Calculated properties

LuCuAs2 in P4/nmm / r²SCAN / λ_dip (reflectance) 470 nm / reflectivity at the bottom of the spectral dip 36 %